{"compound": "Cs2PdTe2", "space_group": "Immm", "system": "(010) surface plane, t_film = 16.4 Å", "method": "PBEsol", "ionization energy [eV]": 3.90}